When BaIn₂Sb₄ (Pnma) (temperature: 600, carriers: electrons, doping: 19) is calculated with DFT (r2SCAN), the intrinsic electron–polar-phonon scattering rate at 600 K is 67.1 per ps, the electron deformation potential is 2.3 eV, the ε∞ (AMSET input) is 19.7, the relative permittivity εr (static, AMSET input) is 34.3 and the effective polar optical phonon energy is 14 meV. When Ga₂GeTe (I4̄2d) (temperature: 600, bands: hse06, carriers: electrons, doping: 19) is calculated with AMSET without the carriers' screening of phonons (r²SCAN's bands fitted to HSE06's, with spin-orbit coupling), the intrinsic electron–polar-phonon scattering rate at 600 K is 16.8 per ps and the AMSET thermopower at n = 10¹⁹ cm⁻³ and T = 600 K is -267 μV K⁻¹. We ran AMSET without the carriers' screening of phonons (r²SCAN's bands fitted to HSE06's, with spin-orbit coupling) on tetragonal chalcocite (copper(I) sulfide) (temperature: 600, bands: hse06, carriers: electrons, doping: 19) and found that its intrinsic electron–polar-phonon scattering rate at 600 K is 35.2 per ps and its AMSET thermopower at n = 10¹⁹ cm⁻³ and T = 600 K is -261 μV K⁻¹. When BiSb3Te6 (R3m) (temperature: 600, bands: hse06, carriers: electrons, doping: 19) is calculated with AMSET without the carriers' screening of phonons (r²SCAN's bands fitted to HSE06's, with spin-orbit coupling), the intrinsic electron–polar-phonon scattering rate at 600 K is 49.5 per ps and the AMSET thermopower at n = 10¹⁹ cm⁻³ and T = 600 K is -138 μV K⁻¹. We ran AMSET without the carriers' screening of phonons (r²SCAN's bands fitted to HSE06's, with spin-orbit coupling) on Ga4SnSb2Te (I-4) (temperature: 600, bands: hse06, carriers: electrons, doping: 19) and found that its intrinsic electron–polar-phonon scattering rate at 600 K is 11.4 per ps. We ran AMSET without the carriers' screening of phonons (r²SCAN's bands fitted to HSE06's, with spin-orbit coupling) on Cu₂ZnSiTe₄ (I4̄) (temperature: 600, bands: hse06, carriers: electrons, doping: 19) and found that its intrinsic electron–polar-phonon scattering rate at 600 K is 26.6 per ps and its AMSET thermopower at n = 10¹⁹ cm⁻³ and T = 600 K is -291 μV K⁻¹. We ran AMSET without the carriers' screening of phonons (r²SCAN's bands fitted to HSE06's, with spin-orbit coupling) on Sb₂TeS₂ (C2/m) and found that its intrinsic electron–polar-phonon scattering rate at 600 K is 202.7 per ps and its n-type PF_max at 600 K (AMSET, best axis) is 11.6 μW/(cm K²).